Calculated properties

An O vacancy (charge +1; the missing O was bonded to 3 In and 1 Ga; nearest metals In at 2.3 Å, Ga at 2.3 Å, In at 2.4 Å, In at 2.5 Å and In at 3.6 Å) in amorphous InGaZnO4 of low density (4.75 g/cm³) was studied in r2SCAN meta-GGA (remark: not checked against measurements; a learned potential made the glass; this form is never the stable one in HSE06), where its overall ESR hyperfine broadening from In, Ga and H nuclei (standard deviation σ) equals 267.1 mT, its square root of the second central moment of the full EPR spectrum due to In, Ga and H hyperfine interactions without the nucleus contributing most equals 103.6 mT and its spin delocalization (participation ratio, fraction of the ~170-atom cell) equals 0.062.